Calculated properties

| formula | space group | system | theory | remark | result |
|---|---|---|---|---|---|
| In-Ga-O in the amorphous phase (In:Ga at. ratio 1:2) | - | O atom (bonded to 1 In and 2 Ga; 3.46 Å from the defect) at interstitial H (charge -1; as H on metal; nearest metals Ga at 1.5 Å, Ga at 2.2 Å, Ga at 2.8 Å, Ga at 3.1 Å and Ga at 3.7 Å) | LAK on r2SCAN geometries | such values missed their lab check; a learned potential made the glass; usually not the lowest form at this charge; includes a lasting rearrangement of the glass | oxygen-17 quadrupolar coupling C_Q 5.12 MHz |
| short-circuited Ru(0001)/Pca2_1-Hf₀.₅Zr₀.₅O₂(111)/Ru(0001) heterostructure | - | 6 cation planes thick, ordered alloy, hcp Ru strained to fit the film, abrupt single-domain model, polarization counted from cubic fluorite, with 1/2 O removed and 1/2 N added for each outermost cation at its top interface, polarized toward the top interface | RPBE on r2SCAN+rVV10 geometries | not checked against measurements | change in conduction band offset at the top electrode relative to the stoichiometric interface -0.35 eV |
| gaseous LaCl3(PH3) | - | name: trichloro(phosphine)lanthanum | binary-encounter-Bethe (BEB) theory on Hartree-Fock orbitals with an ωB97M-V threshold | not checked against measurements; Hartree-Fock's electronic state may differ from DFT's | peak electron-impact TICS 19.2 Å²; electron energy at which the ionization cross section peaks 66 eV |
| the reaction cyclo[C(CH2CH3)(SiI3)CHCHCHCH]* → (EtCp)* + SiI3* on Ru/Si-terminated CsCl-type RuSi(110) | - | - | RPBE//rev-vdW-DF2 | a lower path, on which other bonds change too, may exist; only an estimate, as no saddle converged; the reactant is unbound in this method, so this means little | reaction barrier measured from the adsorbed reactant 1.35 eV |
| low-density non-crystalline SiO₂ | - | one Ne atom, saddle point at a single cell's diffusion bottleneck, in an Si9O9 ring, centered 2.68 Å from the closest atom of the guest-free glass, closest contact d(Ne–O) = 2.74 Å | r2SCAN+rVV10 | the glass is a bond-switching model | Bader effective charge of neon -0.01 e; largest single-atom displacement of the glass network 0.05 Å; E_strain (glass) 0.00 eV |
| monoclinic HfO2 | P21/c | Na on Hf's site, net spin 1 μB at charge -2 and 0 μB at charge -3 | DD-r2SCAN | one charge is never the lowest (negative U); such values missed their lab check | emission bandwidth at 0 K for electron capture by a center of charge -2 0.62 eV |
| Σ3 (111)[1-10] symmetric tilt grain boundary in CsCl-type IrAl | - | pulled along its normal at 0 K with the lateral lattice held, 32-site bicrystal 4.2 Å across at its narrowest with boundaries 14 Å apart, 450 eV cutoff, strain counted from the clean bicrystal's length | r2SCAN meta-GGA | not fully relaxed | largest inscribed sphere radius at 18% strain, with atoms treated as points 2.8 Å; largest lateral slip between neighbouring atoms (at 18% strain) 1.3 Å |
| MoOCl₂ on the (110) surface of molybdenum precovered with 6.2 oxygen atoms per nm² | - | periodic surface cell of 1.12 square nanometres | rev-vdW-DF2 | this method missed its lab check on clean surfaces; the layer rearranges into a higher form than its reference, and a lower one may exist; an adsorbed state may be short-lived | chemisorption or physisorption energy (negative if bound) -3.93 eV; ΔE_ads relative to the clean surface (positive = weaker adsorption) 1.15 eV |
| a single Cu adatom on Si(111), with one F on each top Si atom | - | - | r2SCAN+rVV10 | the adatom is metastable, as it's lower once it enters or rearranges the surface; may depend on the cell and k-mesh; an idealized termination | shortest adatom–F bond length at the global-minimum site 2.20 Å; adatom height at the lowest-energy site, relative to the outermost atom of the clean surface -0.09 Å; adatom local spin magnetic moment, magnitude, by Hirshfeld analysis at the energetically most favourable site 0.02 Bohr magnetons |
| ZrO₂ in the polar orthorhombic Pca2_1 structure with Y replacing 6.25% and Ge replacing 3.12% of the cations, charge-balanced by vacancies on 1.56% of the O sites | - | unstressed, one Zr₂₉Y₂GeO₆₃ SQS, uniform polarization inversion, SA-type oxygen displacement across the cation planes, Pbcm structure on the path | r2SCAN+rVV10 | this method missed its lab check; real films switch at far lower fields | forward intrinsic coercive field (maximum-slope estimate from the switching path) 17.8 MV/cm; Ec,int from the path's maximum slope, backward direction 15.6 MV/cm |
| monoclinic ZrO₂ | - | (Oᵢ–Hᵢ) defect complex, charge +1, at a 3-fold site of O, C1 symmetry, local vibrational mode: the 2nd highest of 3, shared by the defect's O and H | r2SCAN meta-GGA | its lab check passed, but had no case like this | harmonic vibrational frequency 901 cm^-1; harmonic wavenumber with deuterium substituted for the hydrogen atom of the defect 900 cm^-1; harmonic vibrational frequency with ¹⁸O substituted for ¹⁶O at the defect O atom 875 cm^-1; harmonic vibrational frequency with one ¹⁶O atom 1.48 Å from the defect's O replaced by ¹⁸O 875 cm^-1 |
| Si₀.₅Ge₀.₅(100)-(2×1) at 1 ML H coverage (one H on each dimer atom) | - | band of the bend of GeH bonded to three Si (2 modes per cell), slab model with a cell area of 1.2 nm² | DFT (PBEsol) | one random arrangement of the alloy | mean harmonic wavenumber weighted by IR intensity 542 cm^-1 |
| amorphous In-Ga-Zn oxide (In:Ga:Zn = 5:1:6) | - | Ga atom (neighbours O at 1.84, 1.88 and 1.89 Å; H at 1.64 Å; nearest metal Zn at 3.08 Å; 1.64 Å from the defect) at an O vacancy holding one H (charge +1; as H on metal; the missing O was bonded to 1 In, 1 Ga and 1 Zn; nearest metals Ga at 1.8 Å, Zn at 2.0 Å, In at 2.5 Å, Zn at 3.3 Å and In at 3.8 Å) | r2SCAN meta-GGA | not checked against measurements; a learned potential made the glass; without the cell's charged background, about 0.2 eV higher per unit of positive charge; with the core hole its sign may differ | Ga 1s XPS binding energy shift (initial-state approximation) referenced to the mean of all Ga sites in the defect-free film 0.66 eV; initial-state gallium 1s core-electron binding energy minus that of the same atom without the defect 0.55 eV |
| TiN (311) | Fm3̄m, No. 225 | 15.3 Å slab, with a stepped cut in a cell of 5.18 × 5.98 Å at 107°, for the outermost N atom | r2SCAN meta-GGA | r2SCAN probably overstates the clean faces' magnetism | net Bader charge -1.48 e; minimum N-Ti distance 1.915 Å |
| VSi2 | P6222 | (10-11) surface, outer planes as cut: VSi/V/VSi/Si at depths of 0.0/0.6/1.1/1.7 Å | rev-vdW-DF2 | not checked against measurements | surface energy σ (at mid-range chemical potentials) 2.88 J/m²; surface energy σ (Si-poor limit) 2.74 J/m²; surface energy σ (Si-rich limit) 3.03 J/m² |
| sinoite (Si₂N₂O) | - | (V_N–B_Si) defect complex, C1 geometry, q = 0 | RPBE at r2SCAN's lattice | - | B–O bond length at the defect 1.393 Å |
| CH₃CH₂OH(ads) → CH₃CH₂O(ads) + H(ads) on the Ir(111) surface | - | - | harmonic transition-state theory on rev-vdW-DF2 | this method missed its lab check on barriers | lg(k_fwd/s⁻¹) at 200 °C 7.0; lg(k_fwd/s⁻¹) at 300 °C 7.9; lg(k_fwd/s⁻¹) at 400 °C 8.6; log10 of the backward rate constant in site⁻¹ s⁻¹ at 300 °C and unit coverages 8.1; log10 of the reactive sticking probability at 300 °C -2.2 |
| amorphous oxide with a metal composition of In:Ga:Zn = 3:2:1 | - | In atom (neighbours O at 2.06, 2.08, 2.18 and 2.36 Å; H at 1.73 Å; nearest metal Zn at 2.93 Å; 1.73 Å from the defect) at an O vacancy holding two H (charge 0; as two H on metals; the missing O was bonded to 2 In and 1 Zn; nearest metals In at 2.0 Å, Zn at 2.3 Å, In at 2.4 Å, Ga at 2.8 Å and Ga at 3.4 Å) | LAK ΔSCF on r2SCAN geometries | not checked against measurements; a learned potential made the glass | In 3d chemical shift in binding energy, referenced to the average of all In sites in the defect-free film -0.13 eV |
| extra Al atom in organosilicate glass (SiCOH) with CH₂ as a quarter of its bridges | - | charge q = +3, EF − E_VBM = Eg/2, mean of the per-cell minimum-energy sites | r2SCAN+rVV10 on r2SCAN geometries | not checked against measurements; the glass is a bond-switching model | E_sol vs. bulk Al 5.77 eV; insertion energy relative to an isolated Al atom 2.03 eV |
| clean (010)-oriented NiSi surface (Pnma convention, b shorter than a and c) | - | Si atom (bonded to 2 H and I, and to Si of the surface) of intact adsorbed SiH2I2, adsorbed at a surface density of 0.89 × 10¹⁴ per cm² | r2SCAN ΔSCF on r2SCAN+rVV10 geometries | not checked against measurements; the thin slab distorts; the surface is metastable, as it has a lower form; partly dissociated, with a bond stretched by over 18%; at best metastable, as a reacted form is lower | Si 2p3/2 core-level shift relative to Si bonded to 2 H and 2 I in gas-phase SiH₂I₂ after adding the work function of the adsorbate-free surface -2.87 eV; silicon 2p3/2 binding-energy shift due to initial-state effects, relative to Si bonded to 2 H and 2 I in an isolated SiH₂I₂ molecule, aligned to vacuum by adding the adsorbate-free slab's work function -0.36 eV; final-state (screening) part of the Si 2p3/2 shift (relative to Si bonded to 2 H and 2 I in gaseous SiH2I2, after adding the adsorbate-free surface's work function) -2.51 eV |
| an O vacancy with added H near the interface of amorphous HfO2 on amorphous In2O3 | - | 6.5 Å into the amorphous In2O3 from interface 1 | HSE06 hybrid DFT | one site in one model; a lower structure may be missing; the passivant doesn't stay bonded at the defect; a nearby site is lower; a lower state of another sort isn't counted; its depth differs with its charge; not checked against measurements | passivation reaction energy referenced to H₂ molecules, with the Fermi level at mid-gap of amorphous In₂O₃ (negative = exothermic) -2.55 eV |
| the product complex of the gas-phase ligand exchange WF6 + Zn(C2H5)2 → W(C2H5)F5 + Zn(C2H5)F | - | singlet | ωB97X-D3(BJ) | - | entropy difference ΔS vs. free reactants (298 K, 1 bar) -165.5 J/(mol K); F–Zn bond length for the shorter additional bond between the two reactants 2.05 Å; bond order (Mayer) of the shorter extra fluorine–zinc bond joining the two reactants 0.30; F–Zn bond length for the longer additional bond between the two reactants 2.26 Å; F–Zn Mayer bond order (longer extra bond linking the reactants) 0.17; Hirshfeld charge of the first reactant fragment -0.32 e |
| CH₃CHCH₂ adsorbed on Ni-terminated δ-Ni₂Si(100) (axes b < a < c) | - | - | detailed balance with unit sticking on rev-vdW-DF2 | this method missed its lab check on binding energies | log10 k_des(200 °C) in s⁻¹ 3.0; log10 k_des(300 °C) in s⁻¹ 5.4; log10 k_des(400 °C) in s⁻¹ 7.0 |
| organosilicate glass (SiCOH) with CH2 as a quarter of its bridges (modelled as Si32C16O48H32) | - | one N2 molecule, at one cell's lowest site, centred 3.03 Å from the nearest atom of the undisturbed glass, closest contact N to H 2.81 Å | r2SCAN on r2SCAN+rVV10 geometries | not checked against measurements; the glass is a bond-switching model | E_sol (vs. free gas, < 0 if bound) -0.06 eV |
| LaPd₅ | P6/mmm, No. 191 | DFT-r2SCAN optimised crystal structure | r2SCAN + Boltzmann transport with a constant relaxation time | this method missed its lab check on Hall coefficients for a constant mean free path | ordinary Hall coefficient R0 at 295 K in a weak field parallel to a (negative for electron-like carriers) 1.23 ×10⁻¹⁰ m³/C; initial slope dρ_H/dB of the ordinary Hall resistivity at 295 K for B ∥ c (negative if electron-like) 1.68 ×10⁻¹⁰ m³/C; low-field ordinary Hall constant at 295 K, averaged over field directions (positive if hole-like) 1.38 ×10⁻¹⁰ m³/C |
| H_i point defect near the interface of a-Al₂O₃ on a-In₃GaZn₂O₈ | - | amorphous In₃GaZn₂O₈ layer, 0.5 Å away from interface 1, bonded to 1 oxygen when the charge is +1, and to 1 indium and 1 zinc when it is -1, Fermi level at the top of the valence band of amorphous In₃GaZn₂O₈, with respect to H₂ molecules | r2SCAN meta-GGA | one site in one model; its depth differs with its charge; not checked against measurements | defect formation energy in charge state +1 -1.84 eV |
| Re | P6₃/mmc, No. 194 | B interstitial at the (0001) I2 stacking fault | RPBE on r2SCAN geometries | not checked against measurements | E_seg at the most favorable fault site, negative for attraction to the fault 0.038 eV |
| clean Ge(001)-(2×1) apart from the reaction site | - | reaction SiH2* → SiH* + H* (decomposition of an adsorbed fragment; the group's H moves to a surface Ge atom that is two bonds from its site) bridging the two atoms of one dimer (Ge and Ge), 2.56 nm² simulation cell | transition-state theory on rev-vdW-DF2//r2SCAN+rVV10 | r2SCAN+rVV10 missed its lab check on barriers | base-10 logarithm of the barrier-crossing rate constant in s⁻¹ at 300 °C 3.4; base-10 logarithm of the barrier-crossing rate constant in s⁻¹ at 400 °C 4.8; base-10 logarithm of the barrier-crossing rate constant in s⁻¹ at 500 °C 5.9 |
| amorphous oxide with a metal composition of In:Ga:Zn = 5:1:3 | - | O atom (bonded to 1 In, 1 Ga and 1 Zn; 3.51 Å from the defect) at interstitial H (charge -1; as a hydroxyl; nearest metals Zn at 2.3 Å, Zn at 2.6 Å, Zn at 2.6 Å, In at 2.7 Å and Ga at 3.0 Å) | r2SCAN meta-GGA | not checked against measurements; a learned potential made the glass; it may ionize in a larger cell; metals trap two of the electrons, and in HSE06 such forms are almost never as stable as charge +1; without the cell's charged background, about 0.2 eV higher per unit of positive charge; with the core hole its sign may differ | O 1s XPS binding energy shift (initial-state approximation) referenced to the mean of all O sites in the defect-free film 0.07 eV; initial-state oxygen 1s core-electron binding energy minus that of the same atom without the defect 0.07 eV |
| HfSiO4 | I41/amd | Zr on Hf's site, with the pure elements as reservoirs | rev-vdW-DF2 with HSE06 band edges | not checked against measurements | defect formation energy with EF halfway between the VBM and CBM 0.15 eV; most stable charge state with the Fermi level at midgap 0.00 e |
| pristine RuAl (110) facet | - | F atom (bonded to Mo, and to Al of the surface; F-Mo 2.09 Å, F-surface Al 1.85 Å; one of 2 alike) of intact adsorbed MoF6, adsorbed at a surface density of 1.00 × 10¹⁴ per cm² | r2SCAN ΔSCF on r2SCAN+rVV10 geometries | its lab check passed, but had no case like this; partly dissociated, with a bond stretched by over 18%; at best metastable, as a reacted form is lower | F 1s core-level binding energy relative to EF (calibrated against one experimental peak) 684.79 eV |
| H₃PO₄-mediated Si–N bond cleavage in the Si(OH)₃-NH₂ cluster model of SiN_x in water | - | 1 further explicit water, etchant at 1 mol/L, associative path | ωB97M-V/SMD//B3LYP-D4 | this method missed its lab check | reactant-complex free energy at 25 °C, referenced to the free reactants -13.6 kJ mol⁻¹; free energy of the Si–O bond-forming transition state TS1 relative to the isolated reactants at 25 °C -5.5 kJ mol⁻¹; relative Gibbs energy of the intermediate adduct (25 °C, separated reactants taken as zero) -40.7 kJ mol⁻¹; Gibbs free energy of TS2 (Si–N bond cleavage with H transfer) relative to the separated reactants at 25 °C -14.9 kJ mol⁻¹; Gibbs free energy of the product complex relative to the separated reactants at 25 °C -78.4 kJ mol⁻¹ |